Computed values

formula	space group	system	expt.	method	result
PbNb2O6	C2/c	(100) surface	-	r²SCAN	ionization energy 5.63 eV
NaCa2NiCl3	P4/mmm	-	-	r²SCANh	theoretical minimum direct energy gap 1.74 eV; ρ_calc 2.56 g/cm³; energy above the lowest-energy combination of other phases 313 meV/atom
orthorhombic HfLuBa2HO5	Cmcm, No. 63	-	-	DD-RSH-CAM with spin-orbit coupling	theoretical band gap 6.10 eV
TiMnCo2Sb2	I-42d	-	-	r²SCAN	compression modulus 128 GPa
kotoite-type magnesium orthoborate	-	-	-	r²SCAN+rVV10	ΔH_f -2.94 eV/atom
orthorhombic TiCuCsSeS2	Pnma, No. 62	-	-	r²SCAN+rVV10	theoretical band gap 0.72 eV
KBaBi(BO3)2	R-3m	-	-	r²SCAN+rVV10	theoretical minimum direct energy gap 3.63 eV
hexagonal Cu4ThLi(0001)	P63mc, No. 186	-	-	r²SCAN	surface energy per unit area 1.38 J m⁻²
cubic pyrochlore yttrium pyrogermanate	-	-	-	HSE06	ΔH_f -2.71 eV/atom
trigonal In2ZnAs2Te	P3m1, No. 156	-	-	r²SCAN+rVV10	ΔH_f -0.41 eV/atom
YAgThTe4	P31m	-	-	r²SCAN+D4	ΔH_f -1.19 eV/atom
orthorhombic Ga2Pd2Ca	Fddd, No. 70	-	-	r²SCAN	shear modulus of elasticity 22 GPa; Young's modulus (Y) 60 GPa
monoclinic Ru2Mg3La3	C2/m, No. 12	-	-	r²SCAN	average vacancy-set energy 0.96 eV
TiWB3	Cmcm	-	-	r²SCAN	volume per atom 9.2 Å³/atom
triclinic Al2Be13Si13P28	P1, No. 1	-	-	LAK	magnetic moment per atom 0.00 μB per atom
rhombohedral Sn3Al5Ir8W2Ta6Li3(11-20)	R3m, No. 160	-	-	r²SCAN	work function φ 4.12 eV
orthorhombic SnAl3CdAs5	C222, No. 21	-	-	r²SCAN+rVV10	theoretical minimum direct energy gap 0.55 eV
trigonal Hf5Sc2RbN8	P-3m1, No. 164	-	-	r²SCAN	elongation of the equilibrium crystal shape 1; area fraction of the dominant facet family in the Wulff shape 68 %; Wulff crystal sphericity 0.63
2H-molybdenum disulphide	-	-	density 5.06 g/cm³ (molybdenite)	r²SCAN+D4	ρ_calc 4.88 g/cm³; energy above the lowest-energy combination of other phases -255 meV/atom
Ni2Cu49Ge6	C2/m	-	-	r²SCAN	ΔH_f 0.00 eV/atom
tetragonal Al2BiSbO6	P4/m, No. 83	-	-	r²SCAN	magnetic moment per atom 0.00 μB per atom
NaHgVO4	Imma	-	-	r²SCAN+U	ΔH_f -1.79 eV/atom
orthorhombic AcAsS	Pnma, No. 62	-	-	r²SCAN	volume per atom 26.4 Å³/atom
tetragonal WCa4Sb4O13	P4/m, No. 83	-	-	a learned potential, on slabs that it relaxed and DFT didn't	average surface energy of the equilibrium crystal shape from slabs relaxed with a machine-learned potential rather than DFT 0.24 J m⁻²; Wulff area fraction of the main facet family from slabs relaxed with a machine-learning potential but not with DFT 62 %; flatness of the Wulff construction from slabs optimized with a machine-learned interatomic potential and not with DFT 1; Wulff shape elongation (MLIP-relaxed slabs, no DFT relaxation) 1.58; Wulff shape sphericity (MLIP-relaxed slabs, no DFT relaxation) 0.87
YFe24Ni23	Fmmm	-	-	PBEsol	compression modulus 196 GPa
rhombohedral AlTlO2	R-3m, No. 166	-	-	r²SCAN	magnetic moment per atom 0.00 μB per atom
tetragonal ZnCuNaSiS4(100)	I-4, No. 82	-	-	r²SCAN	surface energy per unit area 0.39 J m⁻²
orthorhombic InLiSeS	Pmc21, No. 26	-	-	r²SCAN	ΔH_f -1.09 eV/atom
Zr5RuN3	P4/mmm	-	-	r²SCAN	volume per atom 14.5 Å³/atom
orthorhombic Ni2AcAs2(113)	Pnma, No. 62	NM calculation	-	PBEsol	work function φ 3.78 eV
monoclinic Zr16Ge16Sb5As2Te9	P2, No. 3	-	-	r²SCAN	shear modulus of elasticity 64 GPa; Young's modulus (Y) 158 GPa
monoclinic Rh3CsO6(10-1)	C2/m, No. 12	-	-	RPBE	adsorption energy of atomic oxygen at the GGA-RPBE level 1.68 eV; adsorption energy of atomic chlorine at the GGA-RPBE level -0.74 eV; oxygen adsorption energy minus chlorine adsorption energy calculated with the RPBE functional 2.42 eV